Computed values

Calculations on a neutral Cu vacancy in ZrCuSiAs (space group P4/nmm) (32-atom cell) with PBEsol yield a density of states within about 0.4 eV of the Fermi energy of 0.200 states/eV per atom. With PBEsol, we obtain for As_Ge (3-fold site) in trigonal Ge2SiC (space group P3m1, No. 156) (1 out of 18) a density of states within about 0.4 eV of the Fermi energy of 0.161 states/eV per atom.